Calculated properties

SnSi3Ge4 (space group R3m), -2.25% biaxial strain in the (0001) plane by PBE -> out-of-plane strain ε⊥ for the (0001) orientation 1.032 %